Calculations on the CsCl-type RhAl(110)–O–CsCl-type RhAl(110) junction with 3.2 O atoms per nm² (stacking from bottom to top, close-packed rows parallel) with r2SCAN + Landauer transport (remark: this method missed its lab check on sharp joins of pure metals; an idealized interface) yield a RA of 3.44 fΩ m², a mean reflection coefficient for electrons of 58.8 % and a Landauer conductance per unit area of 0.1708 ×10¹⁵ S/m².

Calculations on the ionizing electron–La(SiH3)Cl2 collision in the gas phase that yields the LaCl2 cation, a neutral SiH3 fragment and 2 free electrons with r2SCAN-D4//ωB97X-D3(BJ) (remark: not checked against measurements) yield a thermochemical onset at 0 K of 8.12 eV.

With RPBE, we obtain for C at the Σ27 (115)[1-10] symmetric tilt grain boundary in fcc Cu (one solute atom per 1.00 nm²) (remark: only its sign in r2SCAN was checked against measurements; the fracture surfaces are metastable) a Rice-Wang ΔW_sep per solute, most favorable free-surface site on either side of the fracture (< 0 embrittling) of -0.47 eV.

Calculations on the reaction LuS(g) → Lu(g) + S(g) with PBE0-D3(BJ)//ωB97X-D3(BJ) (remark: not checked against measurements; includes a large, rough spin-orbit shift; an atom's spin-orbit lowering may be too small) yield a D_0 of 5.26 eV.

Calculations on a freestanding (111)-oriented film of R3-phase HfO2 (5 cation layers thick) (indexed on a 5.1 × 5.1 × 5.1 Å cell, at -1.5% biaxial strain, bare, faces named by its polarization as cut) with PBEsol on r2SCAN+rVV10 geometries (remark: not checked against measurements; the film left that phase as it relaxed, and what it became depends on the search) yield a slab excess energy over the equally strained bulk, divided by the combined area of both faces of 0.864 J m⁻², a ΔE vs. unstrained bulk m-phase (P21/c) of 439.4 meV per cation and an electron potential energy in vacuum outside the positive polar surface minus that outside the negative one of 0.00 eV.

With r2SCAN ΔSCF on r2SCAN+rVV10 geometries, we obtain for a surface Al atom (bonded to 4 O, and to O of the adsorbate; 1.8 Å below the adsorbate-free surface's top heavy atom) beside reacted CF3COOH (split into C2F3O2 (on Al) and H (on O)) on amorphous Al2O3 with 7.2 OH per nm² (coverage 0.90 per nm²) (remark: its lab check passed, but had no case like this; one small patch, and a learned potential made the glass; the surface is metastable, as it has a lower form; other products may be lower) an Al 2p3/2 CLS relative to the substrate component of 0.50 eV, a ΔBE_initial(Al 2p3/2) vs. substrate peak of 0.30 eV and an Al 2p3/2 XPS shift due to final-state effects, measured from the substrate's own peak of 0.20 eV.

With rev-vdW-DF2, we obtain for the MoBr/Mo(111) adsorption system (remark: this method missed its lab check) a formation energy referenced to solid Mo and gas-phase HBr and H2 of -2.21 eV.

Calculations on an In atom (bonded to 6 O at 2.12 to 2.35 Å) in amorphous InGaZnO4 (sample 7, generated by quenching, no defect introduced) with r2SCAN with semicore states (remark: such values missed their lab check, which had only other elements; a learned potential made the glass) yield a ¹¹⁵In NQCC (C_Q) of 240 MHz.

Calculations on the reaction O-H* + MoOCl4 → O-MoOCl3* + HCl on amorphous SiO2 with 4.1 OH per nm² (1.45 nm² cell, gas at 10 Pa) with transition-state theory on rev-vdW-DF2//r2SCAN+rVV10 (remark: this method missed its lab check on sticking probabilities; one patch of a glass that a learned potential made; the slab has a lower form) yield an Arrhenius activation energy of the reaction from the adsorbed state at 250 °C of 0.37 eV, a log10 k_fwd (k_fwd in s⁻¹, adsorbed reactant) at 250 °C of 8.7, a log10 of the reverse rate constant in s⁻¹ at 250 °C of 11.7 and a log10 γ (γ = reaction probability per collision) at 250 °C of -2.3.

Calculations on an O atom (neighbours Zn at 2.03 Å (which has 4 O), Zn at 2.08 Å (4 O), In at 2.25 Å (5 O), In at 2.26 Å (6 O); 2.56 Å from the defect) at interstitial H (charge 0; as H on metal; nearest metals Zn at 1.7 Å, Zn at 2.0 Å, Zn at 2.5 Å, In at 2.6 Å and Zn at 3.0 Å) in a-In–Ga–Zn–O with cation ratio In:Ga:Zn = 5:1:6 with HSE06 on r2SCAN geometries (remark: a learned potential made the glass; the structure isn't a minimum in HSE06; this form is never the stable one in HSE06) yield an A_iso(¹⁷O) of -22.0 MHz, a smallest-magnitude ¹⁷O A-tensor principal component of -8.1 MHz, an intermediate-magnitude principal value of the ¹⁷O hyperfine tensor of -8.5 MHz and a largest-magnitude principal component of the oxygen-17 hyperfine interaction of -49.3 MHz.

Calculations on a Zn atom (bonded to 3 O and 1 H; to 4 O without the defect; 1.75 Å from the defect) at an O vacancy holding two H (charge 0; as two H on metals; the missing O was bonded to 4 Zn; nearest metals Zn at 1.7 Å, Zn at 1.8 Å, Zn at 2.8 Å, Zn at 2.9 Å and Zn at 3.7 Å) in amorphous Ga-Zn oxide (Ga:Zn = 1:5) with HSE06 on r2SCAN geometries (remark: such values missed their lab check; a learned potential made the glass) yield a zinc-67 quadrupolar coupling C_Q of 17.0 MHz.

With DFT-HSE06, we obtain for wurtzite AlN alloyed with Zn and Ge at 12.5% and 12.5% of the cation sites, respectively (0 GPa, Al36Zn6Ge6N48 quasirandom supercell, single configuration) (remark: this method missed its lab check) a calculated band gap (counting any defect levels) of 3.5 eV.

Calculations on dicarbonyl(cyclopentadienyl)(ethyl)ruthenium adsorbed on bare (111) face of platinum (simulation cell cross-section 1.07 nm²) with r2SCAN+rVV10 (remark: its electronic state is in doubt) yield a molecular adsorption energy (negative if bound) of -2.70 eV.

Calculations on CH2NH2(ads) → CHNH2(ads) + H(ads) on the W(110) surface with RPBE//rev-vdW-DF2 yield a reaction barrier measured from the adsorbed reactant of 0.56 eV.

Calculations on the reaction Ti(NH)Br* → Ti(HBr)N* on N/Ti-terminated TiN(100) with r2SCAN+rVV10//rev-vdW-DF2 (remark: this method puts whole depositions too far uphill) yield a surface reaction energy ΔE, each adsorbate in its own cell of 3.37 eV.

With ωB97M-V//ωB97X-D3(BJ), we obtain for gaseous Si(nBu)Cl3 (name: butyltrichlorosilane) (remark: not checked against measurements) a vertical ionization potential of 10.82 eV, an AIE of 9.93 eV and an anion VDE of 2.44 eV.